| crystal | space group | method | result |
|---|---|---|---|
| Fe5Pt6Al | Cmmm | r²SCAN | average Bader charge of Fe 0.76 e; average Bader charge of Pt -0.99 e; average Bader charge of Al 2.13 e |
| CeCr$_{4}$S$_{8}$ | R-3m, No. 166 | r²SCAN | absolute difference between majority- and minority-spin VBM energies 0.25 eV; energy of the other spin channel's band edge above the conduction band minimum 0.32 eV |
| Gd$_{3}$Sn$_{7}$ | Cmmm, No. 65 | r²SCAN | real part of the dielectric constant at a wavelength of 633 nm -6.4; ε″(633 nm) 25 |
| CaBi2Sb | P4/mmm | r²SCAN+rVV10 | Sb 5p electron count per atom (filled states) 3.6; barycentre of the filled part of the Sb 5p band referenced to the Fermi energy -2.65 eV |
| TaNbVW | Pmmm | r²SCAN | plasma frequency 4.23 eV; Fermi velocity v$_{F}$ (rms) 3.99 ×10⁵ m/s; resistivity–mean free path product (ρλ) 12.8 ×10⁻¹⁶ Ω m²; minimum unscreened plasma frequency 3.96 eV; maximum Drude plasma frequency 4.37 eV; resistivity × MFP along the best axis 12.3 ×10⁻¹⁶ Ω m² |
| LaCu2Ga2 | I4/mmm | r²SCAN | spectral width of the hyperbolic regime 0.00 eV; avg. Im ε$_{inter}$ for λ from 800 to 2500 nm 34 |
| BaSeS$_{2}$ | P-42$_{1}$m, No. 113 | r²SCAN+rVV10 | band-gap shift per unit pressure -3.0 meV/GPa; calculated dE_g/d ln V 0.12 eV; calculated rate of change of the minimum vertical gap with the natural logarithm of volume 0.12 eV; bulk modulus −V(∂P/∂V) 41.2 GPa |
| La$_{2}$Ir$_{2}$Zn$_{3}$ | C2/m, No. 12 | r²SCAN | single-crystal elastic constant C11 131 GPa; single-crystal elastic constant C12 77.1 GPa; single-crystal elastic constant C13 71.0 GPa; single-crystal elastic constant C22 160 GPa; single-crystal elastic constant C23 93.6 GPa; single-crystal elastic constant C33 125 GPa |